Computed values

near-interface O vacancy with added SH, for a-SiO2 on a-InGaZnO4, 1.3 Å into the amorphous InGaZnO4 from interface 1 by DFT-HSE06 (remark: one site in one model; one charge is only metastable; the glass itself may hold the carrier; the passivant doesn't stay bonded at the defect; includes a wider rearrangement of the stack; an unsure charge correction; this method missed its lab check) -> transition level above valence band of amorphous InGaZnO4 (+5/+4) 3.05 eV